DFT results

crystal & case & functional & remark & lower limit of log10 of the uptake rate on W(110) over that on SiO2 (350 °C) & upper limit of log10 of the uptake rate on W(110) over that on SiO2 (350 °C) \\
\hline
bare W(110) versus amorphous SiO2 with 4.1 OH per nm² & initial uptake of HfCl4 after the inhibitor iodoethane (100 Pa; a layer with a one-molecule gap in each cell wherever it stays), precursor at 10 Pa & transition-state theory on rev-vdW-DF2//r2SCAN+rVV10 (no better than guessing on published processes) & this method missed its lab check on sticking probabilities; first steps on ideal surfaces, not a film's selectivity; one patch of a glass that a learned potential made; the limits are for a further step that takes 1 s or no time; the slab has a lower form; this approach missed its lab check on selectivity; uptake on W(110) may be too high & -1.7 & 1.0 \\